Calculated properties

LiGaSi2O6 (C2) by r²SCAN → theoretical density 2.90 g/cm3, formation energy ΔEcp relative to the most competing phases 23 meV/atom, cohesive energy 5.78 eV/atom
Nb4SnB2S (P-6m2) by r²SCAN → theoretical density 7.37 g/cm3, formation energy ΔEcp relative to the most competing phases -2 meV/atom, electronic density of states at the Fermi level N(EF) 0.37 per eV per atom
Li3VS4 (P-43m) by r2SCAN+rVV10 → theoretical density 1.64 g/cm3, formation energy ΔEcp relative to the most competing phases 33 meV/atom, cohesive energy 3.99 eV/atom
Ni2PdAl2 (I4/mmm) by r²SCAN → theoretical density 7.43 g/cm3, formation energy ΔEcp relative to the most competing phases 44 meV/atom, cohesive energy 4.75 eV/atom, electronic density of states at the Fermi level N(EF) 0.39 per eV per atom
IBr (Cmcm) by r²SCAN → theoretical density 4.28 g/cm3, formation energy ΔEcp relative to the most competing phases -26 meV/atom; vs measured: IBr (orthorhombic, Cmc21): density = 4.3 g/cm³ (298 K)
CsLaHg2Zn2 (P-3m1) by r²SCAN → theoretical density 7.18 g/cm3, cohesive energy 1.71 eV/atom, electronic density of states at the Fermi level N(EF) 0.781 per eV per atom
CsPt4Ge4 (I4/m) by r²SCAN → theoretical density 10.78 g/cm3, formation energy ΔEcp relative to the most competing phases 26 meV/atom, cohesive energy 4.79 eV/atom, electronic density of states at the Fermi level N(EF) 0.15 per eV per atom
monoclinic LaNbO4 by r²SCAN → theoretical density 5.85 g/cm3, formation energy ΔEcp relative to the most competing phases -84 meV/atom, cohesive energy 7.05 eV/atom; vs measured: density = 5.906 g/cm³ (monoclinic, powder, X-ray density, XRD unit cell)
AgScO2 (P63/mmc) by r²SCAN → theoretical density 5.57 g/cm3, formation energy ΔEcp relative to the most competing phases -32 meV/atom, cohesive energy 5.64 eV/atom
K3PdAs (Cmcm) by r2SCAN+rVV10 → theoretical density 2.99 g/cm3, formation energy ΔEcp relative to the most competing phases 63 meV/atom, cohesive energy 2.38 eV/atom, electronic density of states at the Fermi level N(EF) 0.26 per eV per atom
LaZnSn (P63mc) by r²SCAN → theoretical density 6.76 g/cm3, electronic density of states at the Fermi level N(EF) 0.644 per eV per atom
Na2Sr2U3O12 (R-3m) by r²SCAN → theoretical density 7.28 g/cm3, formation energy ΔEcp relative to the most competing phases 44 meV/atom, cohesive energy 6.13 eV/atom
RhAgH2 (R-3m) by r²SCAN → theoretical density 9.51 g/cm3, formation energy ΔEcp relative to the most competing phases 7 meV/atom, cohesive energy 3.25 eV/atom, electronic density of states at the Fermi level N(EF) 0.23 per eV per atom
Ni2ZrSb (P63/mmc) by r²SCAN → theoretical density 8.68 g/cm3, formation energy ΔEcp relative to the most competing phases 30 meV/atom, cohesive energy 4.97 eV/atom, electronic density of states at the Fermi level N(EF) 0.71 per eV per atom
Bi3SnO7 (P1), non-spin-polarized by r2SCAN+rVV10 → theoretical density 8.79 g/cm3, cohesive energy 4.28 eV/atom
SnAs2Te3I2 (R-3m) by r2SCAN+rVV10 → theoretical density 5.81 g/cm3, formation energy ΔEcp relative to the most competing phases 41 meV/atom, cohesive energy 2.66 eV/atom